First-principles data

rev-vdW-DF2 predicts that Fe2SeTe (space group P4mm) (-1.2% biaxial strain in the (001) plane) has a strain normal to the (001) plane of 1.182 %.

PBE predicts that 10H-SiC (space group P3m1) (+2.4% uniaxial strain along [1-100]) has a hole mass (harmonic mean over directions) of 0.661 m_e, an energy relative to the unstrained cell of 8.408 meV/atom and a uniaxial stress, positive in tension of 10.69 GPa. In experiments on unstrained SiC (phase not stated), the hole mass is 1 m_e (mean value).

GFN1-xTB (tight binding) predicts that CoNiSi4 (space group R-3m) (-2% biaxial strain in the (10-10) plane) has a volume of 14.1 Å³/atom.

HSE06@PBE predicts that CsTlCl$_{3}$ (space group Fm-3m) (uniaxially strained by -1% along [111]) has a calculated band gap of 1.65 eV. Experimentally, unstrained CsTlCl3 (double perovskite) has a band gap of 2.5 eV (indirect).